Calculated properties

wurtzite InAs (P63mc), interstitial Na by the study of a defect (r2SCAN+rVV10, against HSE06's band edges) → defect formation energy at mid-gap under the most favorable growth conditions -0.07 eV, formation energy of the interstitial with the Fermi level at midgap, referenced to the pure element -0.79 eV
Bi<sub>14</sub>WO<sub>24</sub> (P1), substitutional Nb on the W site (Nb<sub>W</sub>) by the study of a defect (r2SCAN, against HSE06's band edges) → defect formation energy at mid-gap under the most favorable growth conditions 0.63 eV